crystal	symmetry	system	method	remark	r2SCAN saddle-point energy for H2 dissociation [eV]
312 MAX phase C2GeTi3(0001) slab	-	-	r2SCAN	on the Ti side of (0001), nearest to Ti	0.12
Ni4SiZn3(110) slab	Im-3m	-	r2SCAN	on the Ni2ZnSi side of (110), next to Ni, at a higher saddle than the lowest, with the bond at 1.25 Å	-0.01
L12 MnPt3	Pm-3m	(111) surface	r2SCAN	on (111), nearest to Pt	-0.01
iridium trioxide(11-20) slab	R-3c	-	r2SCAN	on (11−20), nearest to Ir and O	0.34